NiSeS, N substituting for S in a sheet, 25% N by DFT (PBEsol) → work function Φ 5.10 eV
PdCu3Ga3 in P63/m, (0001) surface, 8.3 Å film by DFT (PBEsol) → work function Φ 4.68 eV
YMnAu₄(110) slab in P4/mmm, film thickness 10.0 Å by DFT (r2SCAN) → net magnetic moment μ 0.74 μB/atom
RhPt₂Bi₄, slab model of the (001) surface, ~12 Å thick, indexed on the ordered crystal's axes, outermost Bi replaced by Sn by HISS+SOC → calculated bandgap energy 0.00 eV